Calculated properties

With r2SCAN+rVV10, we obtain for a 3-atom Mo cluster on Si(100)-(2×1), with one OH and one H on each dimer, and every OH on the same side of the row (lowest form found, including any reaction with the surface) (remark: this method missed its lab check; an atom lies within the surface; includes the cost of raising sunken adatoms to the surface; it reacts with the surface, and a lower structure may well be missing) an energy gain per atom on clustering of isolated adatoms (positive if clustering is favourable) of 1.07 eV.
With r2SCAN+rVV10, we obtain for indium cluster (n = 6) on a bare TiN(100) substrate (most favorable adsorption geometry found, cluster unreacted with the surface) (remark: this method missed its lab check; a larger cell may hold a lower, longer shape) an energy gain per atom on clustering of isolated adatoms (positive if clustering is favourable) of 0.57 eV, a detachment energy of one atom to an isolated adatom of 0.47 eV, a binding energy per atom relative to free atoms (positive = bound) of 2.49 eV, a ΔE of fission into supported clusters of size 4 and 2 of 0.08 eV and a ΔE of fission into supported clusters of size 3 and 3 of 0.52 eV.